Calculated properties

At the RPBE level, Si at the Σ17 (410)[001] symmetric tilt grain boundary in fcc Cu (1.26 solute atoms/nm²) (remark: the same calculation in r2SCAN missed its lab check) shows a segregation energy from its most stable site in bulk Cu (negative if bound) (most stable site) of -0.31 eV.